Computed values

crystal & space group & case & functional & result \\
\hline
Bi3B5O12 & Pnma & Si on B's site, site 4c at 0.2 0.25 0.99 & DD-RSH-CAM & transition level above valence band (+1/-1) 4.76 eV; transition level below conduction band (+1/-1) 1.15 eV \\
ScF3 & Pm-3m & Zr on Sc's site & HSE06 & transition level above valence band (+1/0) 7.81 eV; transition level below conduction band (+1/0) 0.98 eV \\
Ge(SeO3)2 & Pa-3 & Ga on Ge's site & r²SCAN with HSE06 band edges & transition level above valence band (0/-1) 1.17 eV; transition level below conduction band (0/-1) 3.93 eV \\
Sc₄C₃ & I4̄3d, no. 220 & Zn_Sc defect & r²SCAN with HSE06 band edges & transition level above valence band (0/-1) 0.00 eV; transition level below conduction band (0/-1) 1.01 eV \\